Compound & Case & Method & Remark & Result \\
\hline
amorphous HfO2 on amorphous InGa3Zn2O8 & C on O's site with added H (charge +3; 0.7 Å into the amorphous InGa3Zn2O8 from the interface; nearest its centre are C at 0.5 Å, H at 0.5 Å and O at 1.6 Å) in a stack & PBEsol on HSE06 geometries & atoms' shifts narrowly missed their lab check; one small model of the interface; includes a wider rearrangement of the stack; atoms move off their sites; a lower structure may be missing & change in initial-state O 1s binding energy caused by the defect at one atom 3.6 Å from its centre 0.12 eV; change in initial-state Hf 4f binding energy caused by the defect at one atom 3.7 Å from its centre 0.19 eV; change in initial-state O 1s binding energy caused by the defect at one atom 3.8 Å from its centre -0.08 eV; change in initial-state O 1s binding energy caused by the defect at one atom 3.9 Å from its centre 0.67 eV \\
HfO2-on-SiO2 dielectric stack on the (001) surface of silicon & Si dangling bond (backed by two Si and one O) with added Cl (charge 0; 0.2 Å into the Si from the Si/SiO2 interface at the channel's upper face; nearest its centre are Cl at 1.0 Å, Si at 1.0 Å and O at 2.3 Å) in a stack & PBEsol on HSE06 geometries & atoms' shifts narrowly missed their lab check; one small model of the interface & change in initial-state O 1s binding energy caused by the defect at one atom 3.4 Å from its centre -0.01 eV; change in initial-state Si 2p binding energy caused by the defect at one atom 3.6 Å from its centre -0.04 eV; change in initial-state Si 2p binding energy caused by the defect at one atom 3.7 Å from its centre 0.00 eV; defect-induced ΔEB(O 1s) (initial state, averaged over 2 atoms 3.8 Å from the defect center) -0.05 eV; change in initial-state Si 2p binding energy caused by the defect at one atom 3.8 Å from its centre -0.02 eV; change in initial-state Si 2p binding energy caused by the defect at one atom 3.9 Å from its centre 0.13 eV \\